{"formula": "SiMe3(NMe2) adsorbed on Co(0001), with a full layer of H in fcc hollows", "case": "coverage 1.19 per nm², intact", "xc": "r2SCAN+rVV10", "nearest nonbonded approach of adsorbate H to surface Co [Å]": 2.96, "largest Si-N bond length change upon adsorption [Å]": 0.015}